oxygen vacancy near the interface of nitridation-treated SiO₂ on the polar surfaces of 4H-SiC, interface 1: nitrided SiO₂/4H-SiC(0001), Si face, depth into amorphous SiO₂: 3.0 Å, site coordination: 2 Si
functional: TASK
remark: one site in one model; shallow levels aren't counted; a lower state of another sort isn't counted
favored charge state with the Fermi energy at the 4H-SiC VBM: 2 e
stable charge state for EF at the 4H-SiC conduction band minimum: 0.00 e